{"formula": "aluminium monosulfide", "sg": "#58", "xc": "DFT (r2SCAN)", "cell volume per atom [Å³ per atom]": 23.2}
{"formula": "AgRhS2", "sg": "#160", "xc": "SevenNet-l3i5 (machine-learned potential)", "E_f [eV atom⁻¹]": -0.28}
{"formula": "Al8P7As", "sg": "F-43m", "xc": "DFT (r2SCAN)", "density [g cm⁻³]": 2.529, "mean nearest-neighbour (NN) spacing [Å]": 2.377, "unit cell dimension a [Å]": 11.01, "average nearest-neighbor distance at the 4-coordinate Al site [Å]": 2.383}
{"formula": "SrPb2Bi", "sg": "#123", "case": "-1.6% equibiaxial strain in (110)", "xc": "DFT-PBEsol", "wavenumber of the lowest-lying optical phonon at the Brillouin zone centre (negative if imaginary) [cm^-1]": 38.90}